[HSE06] NbRh in Pmma, (110) surface, 6.5 Å film: calculated band gap = 0.00 eV; vs experiment: bulk NbRh (phase not stated): band gap = 0 eV (a metal, no gap)
[BEEF-vdW] Ni12Zn3Ge in Im-3m, No. 229: net magnetic moment = 0.26 μB/atom
[PBEsol] La3P2S in P-3m1, No. 164, (11-20)-oriented surface, 6.3 Å film: work function = 2.95 eV
[r2SCAN] Ta4C2SbAs in P-6m2, No. 187, (11-20)-oriented surface, 5.0 Å film: work function = 4.31 eV
[HSEsol] SiSbTe3 in R-3, No. 148: onset of strong absorption (10 per μm) = 1.506 eV, reflectance at 589 nm = 53.72 %, refractive index at 589 nm = 5.322, extinction coefficient at 589 nm = 2.456, refractive index at 193 nm = 1.221, extinction coefficient at 193 nm = 2.259
[PBEsol] NiPt in P3m1, No. 156, (11-20)-oriented surface, 5.3 Å film: surface energy = 2.41 J/m2
[PBEsol+SOC] RbInW2O8 in P-3m1, No. 164, P_{O} (1-fold site), 12.5% P: calculated widest gap near the Fermi level = 2.090 eV, calculated gap between filled and empty levels = 0.000 eV
[AM05] Ca2Pt3PdGe4 in P-4m2, No. 115, neutral Pd_{Pt} (4-fold site), 30-atom cell, from the pure elements (remark: doubtful: it includes the strain energy of another functional's geometry): formation energy = 0.14 eV
[PBE0-1/3] HfPt4S4Se6 in C2/m, neutral Se vacancy (site 1 of 3), 30-atom cell: calculated widest gap near the Fermi level = 1.330 eV, calculated gap between filled and empty levels = 1.330 eV
[TASK] In3AsS2 in Immm, No. 71, (100)-oriented surface, 7.9 Å film: density of states within about 0.2 eV of the Fermi level = 0.134 states/eV per atom
[optPBE-vdW] Cu2CrS4 in P-42m, No. 111: formation energy = -0.50 eV/atom
[MS-PBEl] W2V2S7Se in P3m1, No. 156, As_{S} (site 6 of 7), 1 in 21: density of states within about 0.4 eV of the Fermi level = 0.240 states/eV per atom, spin polarisation near the Fermi level = 6.79 %, net spin moment of the cell = 5.007 μB, largest spin moment on one atom = 1.051 μB
[HSE06+D3] YHBrI in P63mc, No. 186, two-dimensional (2D) nanosheet, 1 layer: height between the outermost atoms = 4.002 Å, lattice constant a = 3.903 Å
[HSE06] Ca2CdBi2 in Cmc21, No. 36, (100)-oriented surface, 9.5 Å film: electron affinity = 3.51 eV
[rMS-RPBEl] Ta3W4Cr in P4/mmm, No. 123: density of states within about 0.4 eV of the Fermi level = 0.554 states/eV per atom
[r2SCAN] Sc3AlO6 in C2/m: calculated widest gap near the Fermi level = 3.717 eV, calculated gap between filled and empty levels = 3.717 eV
[HSE06] MnPt5P in P4/mmm, No. 123: calculated band gap = 0.00 eV
[HSE06] TiMo2Ga2 in P4/mbm, No. 127, (100)-oriented surface, 6.7 Å film: calculated band gap = 0.00 eV
[AM05] In5Sn2Bi4 in P2/m, No. 10: density of states within about 0.4 eV of the Fermi level = 0.501 states/eV per atom
[r2SCAN] L11 PtCu in R-3m, No. 166, Mg_{Pt}, 1 in 16: density of states within about 0.4 eV of the Fermi level = 0.470 states/eV per atom
[TASK] AuAlSe2 in I-42d, No. 122: mean electron effective mass = 0.15 m_e
[optB88-vdW] TaSi2C3 in Cm, No. 8, W_{Ta} (site 2 of 2), 1 in 6 (remark: doubtful: it includes the strain energy of another functional's geometry): substitution energy = 1.07 eV
[optB88-vdW] Sc2Pt4AlGe in Amm2, No. 38, (010)-oriented surface, 8.8 Å film (remark: doubtful: it includes the strain energy of another functional's geometry): surface energy = 1.85 J/m2
[PBEsol] Fe2IrAl3 in P4/mmm, No. 123, (101)-oriented surface, 11.0 Å film: surface energy = 2.67 J/m2